Calculated properties

Q: What does r²SCAN give for Cl at the Ru(0001)/N-terminated WC-type TaN(0001) coincidence interface (energetically preferred site, 1.01 nm² of interface per solute atom, 16:13 surface cells matched at 13.9°, mismatch strain of 2.2% and 2.2% taken up by TaN) (remark: an idealized interface, with no sites tried inside the TaN)?
A: The minimum Cl-Ru distance from the solute is 2.29 angstrom, the minimum Cl-N distance from the solute is 2.73 angstrom, the Bader charge of solute Cl is -0.45 e and the Voronoi volume of the Cl solute is 13.6 Å^3.